Compound  System  Method  Effective coordination number (ECN) of Mg  Average bond length lav of Mg [Å]  Effective coordination number (ECN) of Zr  Average bond length lav of Zr [Å]  Effective coordination number (ECN) of Hf  Average bond length lav of Hf [Å]
vacancy-compensated Mg-doped Pca2₁ Hf0.25Zr0.75O2, Mg on 3.12% of cation sites and vacancies on 1.56% of O sites  stress-free, one quasi-random Zr24Hf7MgO63 cell  r2SCAN+rVV10  5.5  2.105  6.6  2.141  6.8  2.133